According to r2SCAN, I on C's site in C (Fd-3m) (remark: the spin is unsure) has an unpaired-spin count for q = +3 of 0.0, an unpaired-spin count for q = +2 of 1, an unpaired-spin count for q = +1 of 0.0, an unpaired-spin count for q = 0 of 1 and an unpaired-spin count for q = -2 of 1. According to r2SCAN, an interstitial Ru atom in O$_3$W (P2$_1$/c) (remark: the spin is unsure; a lower state may be missing) has an unpaired-spin count for q = +6 of 2, an unpaired-spin count for q = +5 of 3, an unpaired-spin count for q = +4 of 2, an unpaired-spin count for q = +3 of 1, an unpaired-spin count for q = +2 of 0.0 and a μ_Ru in the PAW sphere at defect charge state q = +6 of 1.28 μ_B. At the r2SCAN level, Nb on Zr's site in ZrO2 (P42/nmc) (remark: the spin is unsure; a lower state may be missing) shows an unpaired-spin count for q = -3 of 0.0. According to r²SCAN+rVV10, a substitutional Li impurity at the Zn site in MgSe$_2$Zn (P-4m2) (an ordered alloy) has an unpaired-spin count for q = 0 of 1 and an unpaired-spin count for q = -1 of 0.0.